Within DFT-PBEsol, the Zr-Pt-Au compound ZrPt4Au4 (I4/mmm) is found to have a ΔHf of -0.3 eV/atom.